Calculated properties

AsMg4P2Rb [P4/mmm]
functional: PET-OMat-S+D3(BJ) (machine-learned potential)
heat of formation: -0.6 eV atom⁻¹

F6NiSr [R-3m]
functional: mTASK
calculated bandgap energy: 2.4 eV

Hf2S6Si [P-31m]
functional: r²SCAN+rVV10
calculated bandgap energy: 0.6 eV

AcK2LaS4 [P2/m]
functional: r2SCAN
calculated smallest valence-to-conduction band gap at the same k-point: 3.123 eV

Ba2CaO3S3Zn3 [R3]
functional: WC
orientationally averaged effective hole mass (harmonic average): 0.461 m_0

Cd3MgSTe3 [Pm]
functional: PET-MAD-S 1.6+D3(BJ) (machine-learned potential)
Hill shear modulus: 13.70 GPa
Young's modulus E in the Hill approximation: 37.18 GPa
highest Gamma-point phonon wavenumber of the calculated cell: 314.0 1/cm
Poisson's ratio (Hill): 0.356
longitudinal sound speed in the polycrystalline material: 3.462 km/s
v_t (polycrystal): 1.635 km/s

Al2As3Ga [C2221]
functional: PBEsol
static dielectric constant ε_0: 13

antifluorite Ca2Sn, uniaxial strain ε = -1% along [001]
functional: DD-RSH-CAM
calculated bandgap energy: 1.0 eV
expt.: unstrained Ca2Sn (Pnma): band gap 0.9 eV (298 K)

3C-AlN, uniaxial strain ε = +1.5% along [001]
functional: HSE06
calculated bandgap energy: 4.5 eV
expt.: unstrained AlN (zincblende, F-43m): band gap 5.34 eV

CaCl3In [Cmcm]
functional: vdW-DF-cx
atomic volume: 28 Å³ per atom

Mg2RuH6 [Fm-3m]
functional: PBEsol
atomic volume: 8 Å³ per atom

HI2K [I4/mcm], under biaxial strain of +3% in the (001) plane, other dimensions fixed
functional: vdW-DF3-opt1
remark: without LO-TO splitting
highest-frequency Γ mode without LO–TO splitting: 786 1/cm

Al3Cd2InO8 [R-3m]
functional: PBEsol
m_e*: 0.26 m_0

AlCa3Ga2La3Si3 [C2]
functional: r²SCAN+SOC
DOS within ~0.4 eV of E_F: 0.476 states/eV per atom

MoNi [Pmma], sheared by +2.25% between the [001] and [100] axes
functional: r2SCAN
mean nearest-neighbor separation: 2.565 Å
distance from nickel to the closest atom in its first coordination shell: 2.537 Å
maximum distance from Ni to its first-shell neighbors: 2.740 Å

AgCo2Zr2 [Immm], ε_biax = -1.5% in the (001) plane
functional: HSE06
remark: doubtful: it relaxed to a cell whose proportions differ from the given one's by over 8%
calculated bandgap energy: 0.0 eV